DFT results

SiGe (F-43m) with Sb on 6.25% of the Ge sites (1.5×10²¹ cm⁻³), ordered alloy, periodic array of neutral dopants, at the undoped r2SCAN lattice, no spin-orbit coupling | r2SCAN (remark: not checked against measurements) | root-mean-square matrix element for electron scattering by dopants, multiplied by the cell volume, at wavevector transfer 1.13 Å⁻¹ and 0.07 eV from the band edge 54 eV Å³
4H-SiC (P63mc) with P on 2.08% of the C sites (1.0×10²¹ cm⁻³), periodic array of neutral dopants, site beside 4 Si (hexagonal), at the undoped r2SCAN lattice, site symmetry 3m, no spin-orbit coupling | r2SCAN (remark: not checked against measurements; another form is close in energy, and other methods may prefer it) | root-mean-square matrix element for electron scattering by dopants, multiplied by the cell volume, at wavevector transfer 1.18 Å⁻¹ and 0.00 eV from the band edge 45 eV Å³
SnO2 (P42/mnm) with Ce on 3.12% of the Sn sites (8.6×10²⁰ cm⁻³), periodic array of neutral dopants, at the undoped r2SCAN lattice, no spin-orbit coupling | TASK on r2SCAN geometries (remark: not checked against measurements) | root-mean-square matrix element for electron scattering by dopants, multiplied by the cell volume, at wavevector transfer 0.66 Å⁻¹ and 1.28 eV from the band edge 43 eV Å³
bulk SiGe (F-43m) in which 3.12% of the germanium sites are occupied by tin (impurity density 7.3×10²⁰ cm⁻³), ordered alloy, periodic array of neutral dopants, at the undoped r2SCAN lattice, no spin-orbit coupling | TASK on r2SCAN geometries (remark: not checked against measurements) | root-mean-square matrix element for electron scattering by dopants, multiplied by the cell volume, at wavevector transfer 0.57 Å⁻¹ and 0.04 eV from the band edge 14 eV Å³
GaN (hexagonal, P63mc) with 6.25% Sn occupancy on the Ga site (2.7×10²¹ cm⁻³), periodic array of neutral dopants, at the undoped r2SCAN lattice, no spin-orbit coupling | TASK on r2SCAN geometries (remark: not checked against measurements) | root-mean-square matrix element for electron scattering by dopants, multiplied by the cell volume, at wavevector transfer 0.61 Å⁻¹ and 1.21 eV from the band edge 130 eV Å³
InGaZnO4 (space group R3m) doped with 1.4×10²¹ cm⁻³ Nb on 11.1% of the Ga sites, crystal with Ga and Zn in separate layers, periodic array of neutral dopants, at the undoped r2SCAN lattice, site symmetry m, no spin-orbit coupling | HSE06 on r2SCAN geometries (remark: not checked against measurements; another form is close in energy, and other methods may prefer it) | root-mean-square matrix element for electron scattering by dopants, multiplied by the cell volume, at wavevector transfer 0.73 Å⁻¹ and 1.51 eV from the band edge 50 eV Å³
β-Ga2O3 (C2/m) with B on 4.17% of the Ga sites (1.6×10²¹ cm⁻³), periodic array of neutral dopants, site beside 4 O, at the undoped r2SCAN lattice, site symmetry m, no spin-orbit coupling | LAK on r2SCAN geometries (remark: not checked against measurements; another form is close in energy, and other methods may prefer it) | root-mean-square matrix element for electron scattering by dopants, multiplied by the cell volume, at wavevector transfer 0.67 Å⁻¹ and 1.21 eV from the band edge 64 eV Å³
4H-SiC:Ge (P63mc, [Ge] = 1.3×10²¹ cm⁻³, 2.78% of Si sites), periodic array of neutral dopants, site beside 4 C (hexagonal), at the undoped r2SCAN lattice, site symmetry 3m, no spin-orbit coupling | HSE06 on r2SCAN geometries (remark: not checked against measurements; another form is close in energy, and other methods may prefer it) | root-mean-square matrix element for electron scattering by dopants, multiplied by the cell volume, at wavevector transfer 0.79 Å⁻¹ and 0.40 eV from the band edge 6 eV Å³